Calculated properties

Formula	Space group	Method	Remark	Formation energy from the elements [eV atom⁻¹]
GeS3	P2_1/m	rev-vdW-DF2	-	-0.22
NaSr3Pd	I4mm	HSE06	-	-0.26
La3CuO6	P2/m	SevenNet-0+D3(BJ) (machine-learned potential)	-	-2.83
Mg2CdBr6	C2/m	rev-vdW-DF2	-	-1.54
Mn2CoPt2Pd3	Amm2	GGA-PBEsol	-	-0.16
MnFe4Co2Ni	I4/mmm	RPA@PBEsol	doubtful: it includes the strain energy of another functional's geometry	-0.02
TaPd4	I4/m	SOGGA11	-	-0.43
Rh3PtAl4	Pmmm	r²SCAN	-	-1.12
Mg3SSe2	P3m1	HSE06	doubtful: it includes the strain energy of another functional's geometry	-1.46
IrRhSn4	P4/mmm	r²SCAN	-	-0.36
NaSrTiNbO6	F-43m	MACE-MPA-0 (machine-learned potential)	-	-2.92
Rh2Cu4Al	C2/m	LDA	doubtful: it includes the strain energy of another functional's geometry	-0.20
C56H62Ge2	P-1	LDA	doubtful: it includes the strain energy of another functional's geometry	-0.05
Ca2ScO3F	P4/nmm	WC	-	-3.49
Pd2Cu3In2	C2/m	HSE06	-	-0.35
Y6O3N2	C2/m	GGA-PBEsol	-	-2.35
Tl2Pd3Se4	Fmmm	LDA	doubtful: it includes the strain energy of another functional's geometry	-0.32
CsLiInBi	R3m	HSE06	-	-0.39
Ca4AgSnN2	Amm2	LDA	doubtful: it includes the strain energy of another functional's geometry	-1.01
SrCdW2O8	I-4	LDA	doubtful: it includes the strain energy of another functional's geometry	-2.49
Zr4Ti4CdAg3	I4mm	r²SCAN	-	-0.06
FeCu2Au	R-3m	GGA-PBEsol	-	0.17
VMo3S7Te	P3m1	rev-vdW-DF2	-	-0.91
C16H22Br6F2As2Sn	P-1	LDA	-	-0.28